tetragonal CuMg30MnO32 (#123) by r2SCAN+U -> V_zz(Cu) 21.2 ×10²¹ V/m², η_Q(Cu) 0.00, size of the Cu NMR quadrupolar coupling C_Q 113 MHz, frequency of the uppermost Cu NQR line 56.3 MHz, V_zz(Mn) 3.81 ×10²¹ V/m², η_Q(Mn) 0.00
orthorhombic MnFeB2 (#26) by DFT (r2SCAN) -> heat of formation -0.37 eV atom⁻¹
monoclinic Th2OsZn (#11) by DFT (r2SCAN) -> unscreened plasma energy of the conduction electrons 3.75 eV, smallest eigenvalue of the unscreened plasma frequency tensor 3.54 eV, lowest plasmon energy ħω_pl 14.00 eV, LSPR quality factor −ε′/ε″ (λ = 633 nm) 0.17, absorptance averaged over the solar spectrum in the opaque limit 37 %, luminous transmittance T_lum for a 10 nm thin film 22 %
monoclinic K2TaH7 (#15) by DFT (r2SCAN) -> ΔE(VB1–VB2) 0.04 eV